{"compound": "Cu3TaTe4", "space_group": "P-43m", "system": "element: Cu", "method": "r2SCAN+rVV10", "average binding energy per Cu atom in the voids [eV]": -0.76, "volumetric swelling on copper uptake [%]": 1.6, "incorporated Cu content x (atoms/f.u.)": 4}
{"compound": "Si35C37", "space_group": "P-4m2, tetragonal", "system": "element: Cu", "method": "HSE06 hybrid DFT", "average binding energy per Cu atom in the voids [eV]": -4.30, "volumetric swelling on copper uptake [%]": 16.1, "calculated energy gap E_g of the copper-filled host [eV]": 0.33}
{"compound": "SrTa2O6", "space_group": "I4/mmm", "system": "element: Cu", "method": "HSE06 hybrid DFT", "average binding energy per Cu atom in the voids [eV]": -1.87, "volumetric swelling on copper uptake [%]": 17.4, "calculated energy gap E_g of the copper-filled host [eV]": 0.87}